Calculations on a Br atom (bonded to Hf; accepting an H bond from N; one of 4 alike) of intact adsorbed HfBr4 on TiN(111) slab capped by a complete layer of NH in place of the next N plane (coverage 1.08 × 10¹⁴ cm⁻²) with r²SCAN on r²SCAN+rVV10 geometries (remark: an idealized termination) yield a Bader charge of Br (ground state) of -0.61 e, a Bader charge of Br (with the core hole, counting its charge) of 0.05 e, an adsorbate's gain of Bader electrons with the core hole (which overstates the charge transfer) of 0.45 and a range of the initial-state Br 3d5/2 shifts over the like atoms (highest less lowest) of 0.10 eV.